Computed values

According to PBEsol+DMFT, the (001) surface plane of IrNiO4 [P2/c] (7.5 Å thin film) has a largest screened d-shell local moment in the paramagnetic phase of 0.978 μB, a max. instantaneous d moment of 1.538 μB and a quasiparticle mass enhancement of 2.461.
At the PBEsol+DMFT level, the (100) surface plane of Fe5B2 [Cmmm] (5.8 Å thin film) shows a largest screened d-shell local moment in the paramagnetic phase of 2.680 μB and a max. instantaneous d moment of 2.862 μB.
According to PBEsol+DMFT, Co_Ir[0] in IrCo6Pt [Pmmm] (periodic cell with 32 atoms) has a largest screened d-shell local moment in the paramagnetic phase of 1.010 μB and a max. instantaneous d moment of 1.687 μB.
At the PBEsol+DMFT level, FeCo2Pt [P4/mmm] shows a largest screened d-shell local moment in the paramagnetic phase of 2.289 μB and a max. instantaneous d moment of 2.634 μB.
At the PBEsol+DMFT level, Zn_Al in TaFeIrAl [I-4m2] (on 1 of 8 sublattice sites) shows a largest screened d-shell local moment in the paramagnetic phase of 1.034 μB and a max. instantaneous d moment of 1.874 μB.
According to PBEsol+DMFT, Cu substituting for Al in FeAl [Pm-3m] (1 in 16) has a largest screened d-shell local moment in the paramagnetic phase of 0.848 μB and a max. instantaneous d moment of 1.844 μB.
According to PBEsol+DMFT, Co23B6 [Fm-3m] has a largest screened d-shell local moment in the paramagnetic phase of 1.117 μB and a max. instantaneous d moment of 1.733 μB.
At the PBEsol+DMFT level, Ti4Ta4W3 [C2/m] shows a largest screened d-shell local moment in the paramagnetic phase of 0.187 μB, a max. instantaneous d moment of 1.641 μB and a quasiparticle mass enhancement of 1.096.